First-principles data

[r2SCAN] SrC2-I (110), 11.6 Å film: electron affinity = 2.8 eV
[PBEsol] AlGaO3 [R3m, no. 160]: lattice constant a = 3.076 Å, lattice constant c = 17.54 Å, density = 5.013 g/cm³, mean distance to the nearest neighbour = 1.888 Å, shortest distance between two atoms = 1.776 Å
[LDA] alpha-GeTe (11-20), 4.2 Å film: ionization potential = 5.1 eV
[SevenNet-l3i5 (machine-learned potential)] Sn3TaSe8 [C2/m, no. 12] (remark: doubtful: it includes the strain energy of another functional's geometry): formation energy = -0.5 eV/atom
[HSE06] γ-InSe: calculated smallest direct gap = 1.029 eV [measured: smallest direct gap 1.35 eV (rhombohedral)]
[PBE] TiO2(B) [C2/m, no. 12], (001) slab, 18.8 Å film: electron affinity = 4.5 eV [measured: TiO2 (phase not stated): electron affinity 4 eV]
[LDA] SnCuO2 [P4mm, no. 99], nanosheet, 2 layers (remark: doubtful): work function = 5.0 eV
[WC] Pt2Si (100) [I4/mmm, no. 139], 7.9 Å film: density of states within about 0.2 eV of the Fermi level = 0.546 states/eV per atom
[HSE06@PBE] AlInO3 (10-10) [P63/mmc, no. 194], 5.6 Å film: calculated smallest direct gap = 3.181 eV
[r2SCAN] TiSi2-type TiGe2 (010), 6.5 Å film: density of states within about 0.2 eV of the Fermi level = 0.461 states/eV per atom
[SevenNet-0 (machine-learned potential)] IrPt4 [I4/m]: volume = 16 Å³/atom
[rigid-ion Morse (force field)] SnGeO4 [P21/c]: volume = 11 Å³/atom
[PBEsol] CoCuGa3 [P3m1], (11-20) surface, 4.1 Å film: work function = 4.7 eV
[PBEsol] NiPdSi2 [Pmc21, no. 26]: volume = 13 Å³/atom
[revTPSS] BN (110) [F-43m, no. 216], 9.0 Å film: electron affinity = 4.3 eV [measured: BN (cubic, F-43m): electron affinity -0.3 eV]
[LDA] MoTiSe4 [P-6m2, no. 187], Nb incorporated on the Ti sublattice, 25% Nb: density of states within about 0.4 eV of the Fermi level = 0.373 states/eV per atom
[r2SCAN] cubic Ag2O (111), 10.9 Å film: ionization potential = 5.1 eV
[PBE+D3(BJ)] ordered W0.25Mo0.75S1.75Se0.25 [P3m1, no. 156], neutral S vacancy (site 2 of 7), 48-atom cell, from the pure elements: formation energy = 3.5 eV
[PBE] HfMoC [P3m1]: density of states within about 0.2 eV of the Fermi level = 0.651 states/eV per atom, mean Fermi velocity = 2.105 10⁵ m/s, shear modulus (Hill average) = 59.15 GPa, Young's modulus (Hill average) = 162.2 GPa, elastic constant C11 = 373.5 GPa, elastic constant C12 = 138.5 GPa
[PBE] ordered In0.625Ga0.125Al0.25P [Amm2, no. 38]: hole mass (harmonic mean over directions) = 0.191 m_e, energy of mixing from Ga3AlP4 and In3AlP4 in the Pmm2 structure = 8.341 meV/atom
[PBEsol] ordered HgSe0.25Te0.25S0.5 [Pmm2, no. 25]: volume = 29 Å³/atom
[PET-OMAD-S (machine-learned potential)] CdIr4 [R-3m, no. 166]: lowest optical phonon at the zone centre (negative if imaginary) = 64.15 cm⁻¹
[WC] ordered AlP0.6Sb0.4 [C2, no. 5]: calculated band gap = 1.1 eV
[MACE-MPA-0 (machine-learned potential)] orthorhombic CrB (001), 7.2 Å film: surface energy = 3.6 J/m2
[PBE+D3(BJ)] Hf3S4Se2 [C2/m, no. 12]: lattice constant a = 18.88 Å, lattice constant b = 3.638 Å, lattice constant c = 5.902 Å, density = 6.733 g/cm³, mean distance to the nearest neighbour = 2.556 Å, β of the conventional cell = 90.88 °
[PET-OMAD-S (machine-learned potential)] GaTlSeS [Fmmm, no. 69]: formation energy = -0.6 eV/atom
[PBEsol] ordered CuI0.25Br0.75 [P-43m, no. 215]: formation energy = -0.3 eV/atom
[LDA] IrRuO4 [Cmmm, no. 65], Nb incorporated on the Ir sublattice, 1 in 4: density of states within about 0.4 eV of the Fermi level = 0.520 states/eV per atom
[r2SCAN] ordered Hf0.75Zr0.25N [P4/mmm, no. 123]: lattice constant a = 3.203 Å, lattice constant c = 9.069 Å
[PBE] PbCd2S3 [Imm2], (100) surface, 4.2 Å film (remark: doubtful: it includes the strain energy of another functional's geometry): surface energy = 0.2 J/m2
[PBE] CoSi2 [I4/mmm], under -1.2% of biaxial strain in the (001) plane: density of states within about 0.4 eV of the Fermi level = 0.356 states/eV per atom
[PBE] PdFe [R-3m, no. 166], Mn incorporated on the Fe sublattice, 1 in 16: lattice constant a = 2.730 Å, lattice constant c = 13.03 Å, mean distance from the doped site to its 12 nearest neighbours = 2.741 Å, change in volume per atom = 0.575 %